Calculated properties

A surface Ga atom (bonded to 3 O, and to Cl of the adsorbate; level with the adsorbate-free surface's top heavy atom) beside reacted BCl3 (split into BCl2 (on Ga and O) and Cl (on Ga)) on pristine (010) facet of β-phase Ga$_2$O$_3$ (surface coverage 0.73 nm⁻²) was studied in HSE06 ΔSCF on r2SCAN+rVV10 geometries (remark: its lab check passed, but had no case like this; the surface is metastable, as it has a lower form; other products may be lower), where its Ga 2p3/2 binding energy shift relative to the substrate peak equals 1.09 eV.
Within PBEsol ΔSCF on r2SCAN+rVV10 geometries, a surface Ga atom (bonded to 3 N, and to O of the adsorbate; level with the adsorbate-free surface's top heavy atom; Ga-N 1.91 to 1.98 Å, Ga-adsorbate O 1.87 Å) beside reacted hexafluoroacetylacetone (enol) (split into C5HF6O2 (on Ga and N) and H (on N)) on bare GaN(10-10) (coverage 1.01 per nm²) (remark: its lab check passed, but had no case like this; other products may be lower) is found to have a Ga 2p3/2 binding energy shift relative to the substrate peak of 0.71 eV.